Relaxed structures from a DFT study of Ba on Zn's site in MgZn7Se8 (F-43m)

They can include metastable forms and reference structures, such as a clean host or a free molecule. Learned potentials proposed many of the starting structures, and made any amorphous part.

A periodic cell (BaMg4Se32Zn27), relaxed in r2SCAN:
64
Lattice="0 11.4043 0 -11.4043 0 0 0 0 11.4043" pbc="T T T"
Zn -2.858 2.812 0.005
Mg -5.716 5.692 0.016
Zn -2.875 8.532 0.043
Zn -8.591 8.55 0.006
Mg -0.012 11.395 0.011
Se -1.33 4.226 1.328
Se -7.177 10.072 1.334
Se -4.271 1.343 1.376
Se -9.944 1.462 1.444
Se -10.059 7.138 1.379
Se -7.181 4.227 1.476
Se -4.271 7.134 1.524
Se -1.475 9.93 1.475
Zn -2.734 5.602 2.733
Zn -5.803 8.668 2.738
Zn -5.735 2.723 2.765
Zn -8.683 5.672 2.769
Zn -0.007 2.812 2.856
Zn -0.043 8.532 2.874
Zn -8.591 11.4 2.856
Zn -2.874 11.363 2.872
Se -3.935 3.845 3.932
Se -7.553 7.462 3.944
Se -7.177 1.435 4.244
Se -9.973 4.228 4.245
Se -1.378 1.343 4.27
Se -1.525 7.134 4.27
Se -4.271 9.882 4.271
Se -10.059 10.026 4.268
Ba -5.268 6.122 5.274
Zn -11.356 0.047 5.725
Zn -2.768 2.723 5.733
Zn -8.526 2.88 5.719
Mg -0.016 5.692 5.715
Zn -8.682 8.638 5.734
Mg -5.715 11.39 5.714
Zn -2.736 8.67 5.802
Se -9.948 1.461 7.129
Se -7.116 4.29 7.115
Se -4.246 1.435 7.177
Se -1.48 4.228 7.178
Se -9.972 7.162 7.177
Se -7.181 9.931 7.179
Se -1.333 10.075 7.178
Se -3.942 7.467 7.555
Zn -5.721 2.88 8.526
Zn -8.525 5.688 8.524
Zn -8.562 0.024 8.559
Zn -11.385 2.851 8.557
Zn -0.008 8.55 8.591
Zn -2.858 11.4 8.592
Zn -2.771 5.672 8.682
Zn -5.736 8.639 8.68
Se -7.132 1.46 9.946
Se -1.444 1.463 9.942
Se -9.947 4.279 9.944
Se -9.945 9.961 9.944
Se -4.247 4.228 9.971
Se -7.178 7.161 9.971
Se -1.38 7.137 10.059
Se -4.27 10.026 10.059
Zn -5.727 0.047 11.355
Zn -8.562 2.85 11.381
Zn -11.357 5.683 11.357

A periodic cell (BaMg4Se32Zn27, charge +2), relaxed in r2SCAN with forces of up to 0.18 eV/Å left:
64
Lattice="0 11.4043 0 -11.4043 0 0 0 0 11.4043" pbc="T T T"
Mg -11.387 0.024 0.014
Zn -8.564 2.875 0.029
Mg -5.613 5.717 0.003
Zn -2.874 8.538 0.027
Se -10.089 7.215 1.286
Se -4.242 1.392 1.387
Se -7.155 10.05 1.398
Se -1.504 10.01 1.423
Se -9.944 1.497 1.487
Se -7.174 4.329 1.486
Se -1.451 4.284 1.453
Se -4.254 7.194 1.53
Zn -6.173 2.317 2.323
Zn -11.267 8.803 2.726
Zn -8.791 5.924 2.805
Zn -2.527 6.028 2.754
Zn -5.756 8.654 2.828
Zn -8.582 0.026 2.866
Zn -11.391 2.878 2.882
Zn -2.868 11.371 2.913
Se -7.386 7.423 4.121
Se -1.123 7.379 4.15
Se -7.192 1.482 4.326
Se -1.45 1.456 4.283
Se -9.9 4.254 4.261
Se -4.236 9.905 4.267
Se -9.998 10.127 4.308
Ba -6.247 4.687 4.69
Se -3.256 4.791 4.801
Zn -2.736 8.463 5.569
Mg -5.614 0.015 5.71
Mg -11.395 5.716 5.7
Zn -8.688 8.637 5.741
Zn -0.134 11.365 5.725
Zn -8.788 2.791 5.94
Zn -2.518 2.746 6.039
Se -3.96 6.434 6.431
Se -1.53 9.925 7.138
Se -7.163 9.994 7.123
Se -10.094 1.278 7.222
Se -4.253 1.531 7.194
Se -9.982 7.204 7.198
Se -7.382 4.115 7.422
Se -1.115 4.163 7.368
Zn -2.877 0.022 8.536
Zn -2.735 5.57 8.46
Zn -8.689 5.74 8.627
Zn -0.048 8.572 8.579
Zn -8.558 11.385 8.588
Zn -5.754 2.823 8.662
Zn -11.263 2.735 8.8
Zn -6.063 8.857 8.861
Se -4.23 4.27 9.9
Se -1.53 7.137 9.928
Se -9.967 9.949 9.948
Se -7.153 1.395 10.049
Se -1.506 1.429 10.001
Se -7.177 7.125 9.992
Se -4.269 9.962 9.958
Se -9.99 4.308 10.126
Zn -2.868 2.912 11.373
Zn -0.129 5.723 11.369
Zn -8.564 8.589 11.395
Zn -5.689 11.368 11.373

A periodic cell (BaMg4Se32Zn27), relaxed in r2SCAN with forces of up to 0.12 eV/Å left:
64
Lattice="0 11.4043 0 -11.4043 0 0 0 0 11.4043" pbc="T T T"
Mg -5.702 5.702 0.001
Se -9.634 1.131 1.143
Se -1.76 4.606 1.097
Se -4.285 1.427 1.425
Se -9.976 7.125 1.423
Se -4.298 7.231 1.431
Se -7.075 9.931 1.401
Se -7.182 4.25 1.456
Se -1.468 9.954 1.464
Ba -11.403 2.881 2.803
Zn -2.961 5.796 2.846
Zn -5.705 8.566 2.849
Zn -5.728 2.851 2.851
Zn -8.467 5.796 2.871
Zn -0.002 8.555 2.852
Zn -8.469 11.299 2.857
Zn -2.95 11.319 2.867
Se -7.182 1.459 4.244
Se -1.467 7.157 4.235
Se -4.286 4.278 4.274
Se -7.067 7.186 4.295
Se -4.29 9.887 4.275
Se -9.973 9.97 4.287
Se -1.714 1.137 4.569
Se -9.644 4.549 4.568
Mg -5.701 0.008 5.695
Zn -5.699 5.715 5.711
Zn -2.857 8.537 5.72
Zn -8.526 8.56 5.714
Zn -8.473 2.842 5.808
Zn -2.949 2.841 5.79
Mg -0.01 5.797 5.797
Zn -0.003 11.315 5.793
Se -9.973 1.412 7.14
Se -4.28 7.132 7.132
Se -4.289 1.428 7.218
Se -1.47 4.242 7.159
Se -7.078 4.303 7.17
Se -9.9 7.202 7.202
Se -1.442 9.926 7.179
Se -7.139 9.952 7.155
Zn -5.707 2.856 8.534
Zn -2.857 5.717 8.548
Zn -11.372 8.561 8.539
Zn -5.702 8.557 8.549
Zn -0.002 2.85 8.552
Zn -8.531 5.709 8.57
Zn -8.525 11.389 8.551
Zn -2.857 11.388 8.568
Se -7.063 1.408 9.918
Se -4.302 4.269 9.877
Se -7.14 7.163 9.943
Se -1.438 7.201 9.907
Se -9.901 9.896 9.902
Se -1.466 1.466 9.951
Se -9.975 4.282 9.979
Se -4.28 9.976 9.973
Zn -8.46 2.839 11.307
Zn -2.961 2.856 11.311
Zn -0.01 5.804 11.302
Mg -0.006 11.307 11.307
Zn -8.531 8.533 11.4
Zn -2.853 8.567 11.389
Zn -5.699 11.395 11.393

A periodic cell (BaMg4Se32Zn27), relaxed in r2SCAN with forces of up to 0.12 eV/Å left:
64
Lattice="0 11.4043 0 -11.4043 0 0 0 0 11.4043" pbc="T T T"
Zn -2.868 8.545 0.024
Zn -8.582 8.554 0.002
Se -1.361 4.241 1.34
Se -4.269 1.364 1.374
Se -10.027 7.137 1.391
Se -7.155 10.026 1.368
Se -9.951 1.451 1.452
Se -7.18 4.23 1.451
Se -4.257 7.144 1.479
Se -1.462 9.938 1.457
Zn -2.763 5.656 2.738
Zn -5.735 2.744 2.758
Zn -0.019 2.824 2.838
Zn -8.655 5.673 2.78
Zn -5.747 8.616 2.773
Zn -8.582 11.384 2.842
Zn -2.865 11.374 2.844
Zn -0.03 8.537 2.851
Se -3.953 3.897 3.93
Se -7.447 7.384 4.005
Se -7.181 1.44 4.23
Se -9.972 4.222 4.235
Se -1.499 7.146 4.246
Se -1.381 1.354 4.254
Se -4.254 9.913 4.251
Se -10.036 10.005 4.259
Ba -5.402 5.88 5.617
Zn -11.364 0.031 5.698
Zn -2.775 2.736 5.706
Zn -8.593 2.813 5.7
Mg -0.007 5.701 5.699
Zn -8.66 8.608 5.714
Zn -2.735 8.671 5.732
Mg -5.71 11.4 5.701
Se -9.991 1.424 7.138
Se -4.245 1.444 7.17
Se -1.485 4.244 7.151
Se -9.973 7.161 7.179
Se -7.174 9.932 7.159
Se -1.339 10.072 7.15
Se -7.292 4.118 7.279
Se -3.876 7.534 7.563
Zn -0.025 2.843 8.544
Zn -8.579 11.393 8.549
Zn -5.73 2.798 8.592
Zn -8.602 5.686 8.592
Zn -0.022 8.557 8.58
Zn -2.862 11.387 8.578
Zn -2.753 5.687 8.676
Zn -5.728 8.651 8.668
Se -1.462 1.454 9.938
Se -4.25 4.234 9.943
Se -9.953 9.947 9.947
Se -7.161 1.401 9.985
Se -10.004 4.251 9.979
Se -7.177 7.164 9.95
Se -1.364 7.138 10.066
Se -4.278 10.04 10.063
Zn -5.73 0.03 11.396
Mg -0.007 0 11.401
Zn -8.578 2.834 11.393
Zn -2.862 2.823 11.393
Zn -11.364 5.687 11.393
Mg -5.712 5.696 11.402

A periodic cell (BaMg4Se32Zn27), relaxed in r2SCAN:
64
Lattice="0 11.4043 0 -11.4043 0 0 0 0 11.4043" pbc="T T T"
Zn -8.561 2.842 0.004
Zn -2.845 8.559 0.011
Se -4.253 1.368 1.372
Se -9.947 1.458 1.449
Se -1.362 4.254 1.358
Se -10.037 7.15 1.371
Se -7.151 10.041 1.355
Se -1.452 9.953 1.444
Se -7.162 4.242 1.458
Se -4.241 7.165 1.466
Zn -5.706 2.75 2.757
Zn -0.001 2.833 2.836
Zn -8.654 5.698 2.757
Zn -2.758 5.684 2.751
Zn -5.721 8.65 2.752
Zn -0.024 8.559 2.837
Zn -8.573 11.401 2.83
Zn -2.845 11.38 2.839
Se -3.964 3.95 3.963
Se -7.456 7.443 3.961
Se -1.377 1.367 4.247
Se -7.172 1.451 4.229
Se -9.949 4.232 4.233
Se -1.471 7.162 4.238
Se -4.242 9.932 4.24
Se -10.038 10.029 4.245
Zn -11.397 0.008 5.692
Mg -5.699 0.004 5.697
Zn -2.757 2.749 5.704
Zn -8.642 2.756 5.701
Mg -11.401 5.705 5.697
Ba -5.671 5.737 5.668
Zn -8.656 8.65 5.702
Zn -2.755 8.646 5.72
Se -10.026 1.377 7.149
Se -1.361 10.043 7.147
Se -4.235 1.457 7.168
Se -1.46 4.243 7.159
Se -9.948 7.17 7.166
Se -7.161 9.943 7.158
Se -7.412 3.986 7.406
Se -3.964 7.441 7.457
Zn -2.84 -0.001 8.563
Zn -5.708 2.761 8.64
Zn -0.011 2.839 8.557
Zn -8.645 5.69 8.63
Zn 0.001 8.564 8.564
Zn -8.564 11.392 8.557
Zn -2.759 5.694 8.653
Zn -5.711 8.645 8.655
Se -1.454 1.454 9.942
Se -4.235 4.231 9.949
Se -7.175 7.163 9.943
Se -9.949 9.95 9.944
Se -7.156 1.378 10.02
Se -10.026 4.247 10.019
Se -1.374 7.152 10.03
Se -4.252 10.03 10.03
Mg -11.399 0.005 11.397
Zn -5.699 0.009 11.389
Zn -2.837 2.829 11.401
Zn -11.395 5.703 11.389
Mg -5.699 5.705 11.399
Zn -8.572 8.561 11.397

A periodic cell (BaMg8Se64Zn55), relaxed in r2SCAN:
128
Lattice="-11.4043 0 11.4043 0 11.4043 11.4043 -11.4043 11.4043 0" pbc="T T T"
Zn -2.849 2.832 0.02
Zn -8.57 8.554 0.022
Zn -0.02 2.833 2.849
Zn -5.703 2.853 2.857
Zn -8.551 5.703 2.855
Zn -2.856 5.704 2.856
Zn -5.703 8.55 2.854
Zn -8.571 11.386 2.852
Se -4.279 4.275 4.28
Se -7.126 7.123 4.28
Se -9.987 9.957 4.276
Se -12.848 12.82 4.276
Zn -8.553 2.848 5.709
Zn -2.857 2.854 5.703
Zn -5.703 5.702 5.704
Zn -8.551 8.548 5.703
Zn -2.854 8.55 5.703
Zn -11.376 11.432 5.68
Zn -8.572 14.237 5.696
Zn -14.157 8.653 5.755
Se -7.127 4.273 7.129
Se -4.279 7.123 7.128
Se -12.752 10.054 7.148
Se -9.979 12.827 7.119
Se -9.944 7.151 7.158
Se -7.152 9.938 7.154
Se -15.655 12.861 7.158
Se -12.868 15.654 7.154
Zn -8.534 11.417 8.534
Zn -11.393 14.273 8.537
Zn -8.573 0.001 8.573
Zn -11.405 2.83 8.575
Zn -5.708 2.849 8.555
Zn -8.554 5.697 8.555
Zn -2.855 5.703 8.552
Zn -5.702 8.548 8.553
Zn -11.385 8.554 8.559
Zn -0.021 8.555 8.572
Zn -14.253 11.425 8.56
Zn -2.851 11.387 8.572
Zn -5.697 14.238 8.572
Zn -8.576 17.118 8.576
Zn -14.161 5.685 8.666
Zn -17.125 8.647 8.666
Se -7.156 7.15 9.947
Se -9.927 9.959 9.928
Se -12.844 12.875 9.933
Se -15.652 15.647 9.943
Se -9.979 4.259 9.98
Se -12.766 7.139 10.039
Se -15.667 10.039 10.038
Se -4.274 9.957 9.989
Se -18.546 12.827 9.981
Se -7.117 12.827 9.98
Se -9.98 15.688 9.981
Se -12.85 18.533 9.99
Zn -8.573 2.831 11.406
Mg -17.101 5.703 11.402
Zn -11.408 5.669 11.409
Zn -14.254 8.554 11.414
Zn -8.558 8.554 11.385
Zn -17.139 11.398 11.408
Mg -11.396 11.405 11.399
Zn -5.679 11.431 11.378
Zn -14.252 14.249 11.385
Zn -8.535 14.273 11.392
Mg -17.116 17.089 11.412
Zn -11.376 17.131 11.377
Zn -14.278 19.936 11.43
Mg -11.426 22.777 11.43
Se -12.841 4.262 12.841
Se -10.037 7.139 12.768
Se -18.545 9.967 12.842
Se -7.148 10.054 12.753
Se -15.667 12.767 12.766
Se -4.274 12.819 12.85
Se -9.93 12.876 12.846
Se -12.752 15.661 12.753
Se -15.65 7.158 12.867
Se -12.86 9.946 12.861
Se -21.366 12.844 12.869
Se -18.582 15.628 12.87
Se -7.153 15.653 12.869
Se -15.67 18.54 12.9
Se -9.988 18.532 12.851
Se -12.887 21.323 12.889
Zn -8.665 5.685 14.162
Zn -5.755 8.653 14.157
Zn -17.125 14.141 14.16
Zn -14.157 17.054 14.157
Zn -11.413 8.554 14.255
Zn -14.253 11.396 14.253
Zn -8.559 11.425 14.254
Zn -11.384 14.25 14.253
Zn -11.429 19.935 14.281
Zn -14.275 22.788 14.276
Se -15.339 15.285 15.34
Se -18.921 18.87 15.343
Se -15.647 9.939 15.648
Se -18.575 12.846 15.64
Se -21.364 15.633 15.637
Se -12.865 7.158 15.651
Se -10.037 10.038 15.668
Se -12.764 12.767 15.668
Se -7.157 12.86 15.657
Se -9.942 15.647 15.654
Se -12.899 18.538 15.672
Se -15.666 21.312 15.667
Ba -16.875 17.327 16.88
Mg -11.4 5.703 17.103
Zn -8.665 8.647 17.125
Mg -17.1 11.402 17.102
Zn -11.407 11.398 17.139
Zn -14.159 14.14 17.125
Mg -11.41 17.088 17.119
Mg -17.117 22.795 17.119
Se -12.841 9.967 18.546
Se -9.98 12.826 18.547
Se -15.638 12.846 18.577
Se -12.869 15.627 18.583
Se -21.367 18.575 18.578
Se -18.583 21.343 18.584
Se -18.653 15.567 18.652
Se -15.343 18.87 18.921
Se -12.867 12.843 21.369
Se -15.636 15.633 21.365
Se -18.576 18.574 21.368
Se -21.363 21.34 21.365

A periodic cell (BaMg8Se64Zn55), relaxed in r2SCAN with forces of up to 0.13 eV/Å left:
128
Lattice="-11.4043 0 11.4043 0 11.4043 11.4043 -11.4043 11.4043 0" pbc="T T T"
Zn -2.84 2.842 0.01
Zn -8.565 8.564 0.015
Zn -2.843 0.003 2.847
Zn -0.008 2.84 2.845
Zn -8.564 11.398 2.846
Zn -5.695 2.857 2.854
Zn -8.549 5.71 2.853
Zn -2.849 5.702 2.854
Zn -11.407 8.56 2.85
Zn -5.702 8.555 2.853
Se -4.273 4.278 4.28
Se -7.122 7.126 4.279
Se -9.974 9.97 4.269
Se -12.834 12.831 4.27
Zn -8.548 2.854 5.708
Zn -2.849 2.856 5.701
Mg -11.406 5.699 5.705
Zn -5.697 5.706 5.703
Zn -8.548 8.554 5.699
Zn -2.848 8.553 5.706
Zn -14.156 8.658 5.725
Mg -17.104 11.398 5.709
Zn -11.381 11.427 5.673
Zn -8.61 14.198 5.703
Se -7.12 4.279 7.128
Se -4.273 7.126 7.128
Se -12.751 10.052 7.143
Se -10.004 12.8 7.137
Se -9.937 7.155 7.156
Se -7.151 9.94 7.155
Se -15.647 12.868 7.159
Se -12.864 15.654 7.157
Zn -8.543 11.402 8.548
Zn -11.406 14.263 8.549
Zn -8.568 0.01 8.572
Zn -11.403 2.841 8.567
Zn -5.701 2.855 8.555
Zn -8.548 5.7 8.554
Zn -2.848 5.709 8.552
Zn -11.385 8.555 8.557
Zn -5.694 8.553 8.552
Zn -0.009 8.562 8.567
Zn -14.248 11.422 8.559
Zn -2.842 11.4 8.563
Zn -5.704 14.201 8.611
Zn -8.611 17.111 8.613
Zn -14.156 5.7 8.663
Zn -17.122 8.659 8.667
Se -7.148 7.154 9.942
Se -9.93 9.95 9.942
Se -12.849 12.869 9.945
Se -15.644 15.653 9.943
Se -9.972 4.263 9.977
Se -12.756 7.138 10.048
Se -15.664 10.045 10.048
Se -4.263 9.972 9.976
Se -18.539 12.835 9.979
Se -7.13 12.8 10.01
Se -10.004 15.674 10.01
Se -12.835 18.54 9.98
Zn -8.566 2.838 11.402
Mg -17.102 5.704 11.403
Zn -11.388 5.672 11.422
Zn -14.25 8.555 11.418
Zn -8.544 8.555 11.393
Zn -2.845 8.56 11.406
Zn -17.134 11.414 11.418
Mg -11.396 11.402 11.406
Zn -5.669 11.423 11.387
Zn -14.245 14.259 11.393
Zn -8.544 14.263 11.411
Mg -17.103 17.101 11.411
Zn -11.382 17.137 11.385
Mg -11.407 22.804 11.409
Se -12.832 4.264 12.839
Se -10.013 7.137 12.787
Se -18.541 9.973 12.841
Se -7.131 10.041 12.768
Se -15.66 12.776 12.777
Se -4.264 12.833 12.838
Se -12.752 15.671 12.763
Se -9.977 18.541 12.842
Se -15.649 7.156 12.87
Se -12.855 9.943 12.869
Se -21.358 12.853 12.862
Se -9.934 12.867 12.859
Se -18.573 15.632 12.861
Se -7.152 15.655 12.87
Se -15.641 18.568 12.869
Se -12.859 21.351 12.862
Zn -8.63 5.688 14.185
Zn -5.716 8.645 14.171
Zn -17.115 14.159 14.168
Zn -14.154 17.096 14.154
Zn -11.406 8.551 14.26
Zn -14.248 11.396 14.259
Zn -8.546 11.42 14.255
Zn -11.384 14.255 14.256
Se -15.34 15.333 15.343
Se -18.823 18.816 15.401
Se -18.573 12.854 15.642
Se -21.358 15.632 15.64
Se -15.638 21.346 15.646
Se -12.863 7.155 15.655
Se -15.646 9.94 15.653
Se -10.015 10.023 15.672
Se -12.758 12.766 15.674
Se -7.149 12.868 15.655
Se -9.936 15.654 15.654
Se -12.871 18.567 15.65
Zn -8.633 8.626 17.122
Mg -17.102 11.404 17.105
Zn -11.389 11.39 17.138
Zn -14.159 14.153 17.111
Mg -22.802 17.106 17.107
Ba -16.928 17.181 17.062
Se -12.833 9.972 18.545
Se -9.974 12.835 18.546
Se -15.638 12.857 18.573
Se -12.864 15.639 18.576
Se -21.36 18.573 18.581
Se -18.578 21.356 18.584
Se -18.75 15.469 18.748
Se -15.335 18.888 18.905
Se -12.86 12.853 21.36
Se -15.636 15.637 21.358
Se -18.577 18.575 21.365
Se -21.358 21.35 21.362

A periodic cell (BaMg8Se64Zn55), relaxed in r2SCAN:
128
Lattice="-11.4043 0 11.4043 0 11.4043 11.4043 -11.4043 11.4043 0" pbc="T T T"
Zn -2.849 2.844 0.005
Zn -8.559 8.554 0.005
Zn -2.85 0.002 2.849
Zn -0.007 2.844 2.847
Zn -11.405 8.554 2.85
Zn -8.56 11.399 2.849
Zn -5.706 2.85 2.854
Zn -8.554 5.7 2.853
Zn -2.855 5.702 2.854
Zn -5.704 8.55 2.853
Se -4.279 4.273 4.278
Se -7.13 7.123 4.278
Se -9.975 9.969 4.271
Se -12.837 12.831 4.271
Zn -8.554 2.85 5.703
Zn -2.855 2.851 5.704
Zn -5.705 5.7 5.703
Zn -2.854 8.55 5.702
Zn -14.169 8.641 5.711
Zn -8.555 8.55 5.704
Zn -11.401 11.408 5.679
Mg -5.703 11.403 5.703
Zn -8.635 14.174 5.704
Mg -11.402 17.102 5.703
Se -7.13 4.273 7.129
Se -4.279 7.123 7.128
Se -12.774 10.033 7.144
Se -10.026 12.78 7.142
Se -9.948 7.155 7.16
Se -7.161 9.942 7.16
Se -15.652 12.859 7.16
Se -12.866 15.646 7.16
Zn -8.562 0.004 8.56
Zn -11.404 2.844 8.56
Zn -5.704 2.851 8.553
Zn -14.172 5.703 8.642
Zn -8.554 5.702 8.553
Zn -2.855 5.7 8.553
Zn -17.11 8.638 8.642
Zn -11.396 8.554 8.557
Zn -5.705 8.55 8.553
Zn -0.007 8.556 8.558
Zn -14.255 11.414 8.558
Zn -8.557 11.395 8.555
Zn -2.85 11.4 8.558
Zn -5.706 14.175 8.635
Zn -11.416 14.251 8.555
Zn -8.637 17.105 8.633
Se -7.16 7.154 9.948
Se -9.946 9.944 9.946
Se -12.861 12.858 9.948
Se -15.651 15.645 9.946
Se -9.975 4.265 9.975
Se -12.778 7.138 10.035
Se -15.67 10.028 10.033
Se -4.272 9.97 9.974
Se -18.542 12.832 9.976
Se -7.143 12.781 10.025
Se -10.026 15.663 10.024
Se -12.837 18.535 9.975
Zn -8.561 2.845 11.402
Zn -11.406 5.672 11.406
Zn -14.256 8.554 11.415
Zn -8.558 8.553 11.395
Zn -2.851 8.555 11.403
Zn -17.136 11.402 11.405
Mg -11.405 11.399 11.405
Zn -5.68 11.408 11.399
Zn -14.255 14.25 11.395
Zn -8.557 14.252 11.414
Mg -17.107 17.101 11.41
Zn -11.4 17.127 11.398
Mg -5.704 17.102 11.401
Mg -11.406 22.803 11.406
Se -12.838 4.265 12.837
Se -10.034 7.138 12.778
Se -18.542 9.969 12.837
Se -7.144 10.032 12.773
Se -15.67 12.772 12.777
Se -4.272 12.831 12.836
Se -12.774 15.664 12.773
Se -9.976 18.535 12.836
Se -15.652 7.155 12.864
Se -12.864 9.943 12.863
Se -21.354 12.857 12.863
Se -9.948 12.859 12.861
Se -18.573 15.639 12.865
Se -7.161 15.646 12.864
Se -15.647 18.566 12.867
Se -12.864 21.347 12.864
Zn -8.642 5.703 14.172
Zn -5.711 8.641 14.169
Zn -17.109 14.166 14.169
Zn -14.168 17.101 14.166
Zn -11.417 8.554 14.254
Zn -14.255 11.394 14.254
Zn -8.559 11.414 14.254
Zn -11.397 14.25 14.253
Se -15.374 15.369 15.373
Se -18.835 18.83 15.385
Se -15.651 9.941 15.65
Se -18.57 12.859 15.645
Se -21.352 15.638 15.643
Se -9.947 15.645 15.65
Se -12.868 18.565 15.647
Se -15.644 21.345 15.644
Se -12.865 7.154 15.652
Se -10.034 10.028 15.668
Se -12.778 12.772 15.669
Se -7.16 12.859 15.652
Zn -8.643 8.639 17.107
Zn -11.406 11.402 17.134
Zn -14.17 14.166 17.107
Ba -17.077 17.116 17.084
Mg -11.409 17.101 17.107
Mg -17.108 22.799 17.108
Se -12.838 9.97 18.541
Se -9.977 12.832 18.542
Se -15.646 12.861 18.57
Se -12.866 15.639 18.572
Se -21.353 18.568 18.571
Se -18.575 21.348 18.574
Se -18.82 15.396 18.817
Se -15.383 18.833 18.838
Se -12.864 12.857 21.354
Se -15.644 15.639 21.351
Se -18.572 18.565 21.351
Se -21.353 21.346 21.353

A periodic cell (BaMg4Se32Zn27, charge +2), relaxed in HSE06 with forces of up to 0.17 eV/Å left:
64
Lattice="0 11.4043 0 -11.4043 0 0 0 0 11.4043" pbc="T T T"
Mg -11.384 0.022 0.013
Zn -8.567 2.871 0.031
Mg -5.613 5.715 0.007
Zn -2.872 8.539 0.026
Se -10.093 7.214 1.278
Se -4.234 1.387 1.381
Se -1.5 10.01 1.423
Se -7.15 10.052 1.399
Se -9.946 1.494 1.491
Se -7.172 4.331 1.488
Se -1.449 4.286 1.458
Se -4.257 7.197 1.529
Zn -6.171 2.311 2.314
Zn -11.262 8.802 2.726
Zn -8.79 5.926 2.793
Zn -2.528 6.034 2.752
Zn -5.761 8.649 2.833
Zn -8.577 0.025 2.868
Zn -11.389 2.881 2.885
Zn -2.862 11.376 2.914
Se -7.383 7.408 4.126
Se -1.123 7.375 4.157
Se -7.185 1.487 4.328
Se -1.45 1.461 4.284
Se -9.894 4.258 4.26
Se -4.239 9.907 4.266
Se -9.994 10.124 4.31
Ba -6.277 4.701 4.695
Se -3.271 4.803 4.809
Zn -2.741 8.469 5.569
Mg -5.612 0.019 5.709
Mg -11.389 5.715 5.699
Zn -8.685 8.632 5.745
Zn -0.137 11.363 5.718
Zn -8.789 2.785 5.933
Zn -2.52 2.749 6.039
Se -3.977 6.434 6.43
Se -1.531 9.923 7.136
Se -7.164 9.998 7.12
Se -10.097 1.274 7.219
Se -4.253 1.53 7.197
Se -9.984 7.203 7.2
Se -7.383 4.115 7.412
Se -1.115 4.169 7.364
Zn -2.873 0.02 8.537
Zn -2.74 5.57 8.466
Zn -8.686 5.74 8.626
Zn -0.052 8.571 8.577
Zn -8.554 11.391 8.592
Zn -5.757 2.825 8.657
Zn -11.262 2.732 8.799
Zn -6.061 8.853 8.856
Se -4.233 4.269 9.904
Se -1.533 7.135 9.927
Se -9.966 9.948 9.946
Se -1.504 1.428 10.004
Se -7.176 7.121 9.995
Se -4.264 9.959 9.956
Se -7.15 1.397 10.053
Se -9.988 4.307 10.124
Zn -2.862 2.915 11.379
Zn -0.133 5.717 11.366
Zn -8.558 8.593 11.397
Zn -5.681 11.366 11.37

A periodic cell (BaMg4Se32Zn27), relaxed in HSE06 with forces of up to 0.10 eV/Å left:
64
Lattice="0 11.4043 0 -11.4043 0 0 0 0 11.4043" pbc="T T T"
Zn -2.853 2.815 0.003
Mg -5.711 5.695 0.013
Zn -2.873 8.534 0.043
Zn -8.591 8.553 0.003
Mg -0.013 11.394 0.012
Se -1.333 4.233 1.332
Se -7.173 10.071 1.334
Se -4.265 1.354 1.383
Se -9.95 1.456 1.437
Se -10.051 7.142 1.385
Se -7.169 4.238 1.471
Se -4.273 7.133 1.516
Se -1.47 9.936 1.469
Zn -2.736 5.615 2.735
Zn -5.791 8.667 2.739
Zn -5.741 2.724 2.769
Zn -8.683 5.666 2.772
Zn -0.004 2.814 2.852
Zn -0.044 8.534 2.871
Zn -8.591 11.402 2.852
Zn -2.873 11.363 2.871
Se -3.94 3.857 3.938
Se -7.544 7.46 3.945
Se -7.179 1.429 4.253
Se -1.385 1.353 4.264
Se -9.978 4.227 4.253
Se -1.517 7.133 4.272
Se -4.274 9.89 4.273
Se -10.051 10.021 4.263
Ba -5.294 6.097 5.3
Zn -11.353 0.052 5.717
Zn -2.772 2.723 5.739
Zn -8.53 2.877 5.72
Mg -0.015 5.695 5.71
Zn -8.682 8.634 5.739
Mg -5.711 11.392 5.71
Zn -2.738 8.668 5.79
Se -9.948 1.459 7.135
Se -7.123 4.284 7.122
Se -4.254 1.429 7.178
Se -1.474 4.239 7.167
Se -9.978 7.153 7.178
Se -7.169 9.935 7.167
Se -1.334 10.072 7.171
Se -3.944 7.463 7.544
Zn -5.722 2.876 8.529
Zn -8.53 5.686 8.528
Zn -8.557 0.012 8.555
Zn -11.397 2.851 8.554
Zn -0.004 8.553 8.591
Zn -2.853 11.402 8.59
Zn -2.773 5.667 8.682
Zn -5.741 8.635 8.68
Se -7.137 1.458 9.947
Se -1.439 1.456 9.949
Se -9.948 4.27 9.945
Se -9.95 9.968 9.949
Se -4.255 4.227 9.976
Se -7.179 7.153 9.976
Se -1.385 7.141 10.051
Se -4.265 10.021 10.05
Zn -5.719 0.052 11.352
Zn -8.557 2.851 11.394
Zn -11.352 5.688 11.352
